DFT (PBEsol) run on Ta3TiC3Si (space group Cm) finished: density of states within about 0.4 eV of the Fermi level = 0.332 states/eV per atom
vdW-DF2 run on orthorhombic BiNi2Y5 (space group Fmmm, orthorhombic), neutral Ni interstitial (Ni_i), 32-atom simulation cell finished: density of states within about 0.4 eV of the Fermi level = 0.996 states/eV per atom
hybrid DFT (HSE06) run on YMo2Si2C (space group P4/mmm), Ga substituting for Si, 1 in 16 finished: density of states within about 0.4 eV of the Fermi level = 0.348 states/eV per atom
hybrid DFT (HSE06) run on hexagonal CSn3Zr5 (space group P6_3/mcm, hexagonal), neutral vacant Zr site (Va_Zr) (8-fold site), 36-atom simulation cell (remark: doubtful: the average over energy may be far from the value at the Fermi level itself, and can even change the other way) finished: density of states within about 0.4 eV of the Fermi level = 0.431 states/eV per atom